Computed values

| Compound | Symmetry | Case | Functional | Remark | Mean phonon thermal conductivity κ_ph at room temperature calculated using r2SCAN with a Hubbard U correction [W/(m·K)] | Minimum over directions of the lattice thermal conductivity κ_l at room temperature from Boltzmann transport using r2SCAN with a Hubbard U correction [W/(m·K)] |
|---|---|---|---|---|---|---|
| manganese(IV) fluoride | P4_332 | temperature: 300 | Boltzmann equation in r2SCAN+U | without scattering by spins | 1.37 | 1.37 |